| Crystal | Space group | Functional | Result |
|---|---|---|---|
| tetragonal PdIrSrSi2 | I-4m2 | r²SCAN | reflectance (450 nm) 35 %; reflectance (550 nm) 46 %; reflectance (633 nm) 56 %; reflectance (650 nm) 57 % |
| Mg7FeSi4O16 | P-1 | r2SCAN+U | formation energy -3.04 eV/atom |
| cubic AlRhRuTa | F-43m | r²SCAN | interband ε2 (3 eV) 21; interband ε2 (5 eV) 12 |
| Ce2NbWN6 | P21/c | r²SCAN | plasma frequency 2.22 eV; rms Fermi velocity 2.36 ×10⁵ m/s; resistivity times mean free path 24.8 ×10⁻¹⁶ Ω m²; lowest plasma frequency 2.08 eV; highest plasma frequency 2.29 eV; resistivity times mean free path along best axis 23.4 ×10⁻¹⁶ Ω m² |